DFT results

Within ωB97X-D3(BJ), gaseous TeOF3 (name: trifluorooxotellurium) is found to have a widest angle at tellurium between Te–F and Te–O bonds of 103 degrees.